First-principles data

Task: estimate the DFT-LDA result for In4Se5S3 (No. 8) (remark: doubtful: it includes the strain energy of another functional's geometry).
Answer: enthalpy of mixing ΔH_mix from the C2/m end members InSe2 and InS2 13.02 meV atom⁻¹